Calculated properties

According to r2SCAN meta-GGA, Pd6InPo (P4/mmm) has a ΔEf of -0.32 eV per atom.
According to r2SCAN+rVV10, the (110) surface of Ba3PbN (Pm-3m) has a work function φ of 2.01 eV.
According to r2SCAN meta-GGA, the (0001) surface of Ca2Pd3Ge (R-3m) has a surface energy per unit area of 1.00 J/m^2.
According to HSE06 hybrid DFT, ZnKP (P6̄m2) has a calculated band gap of 1.57 eV.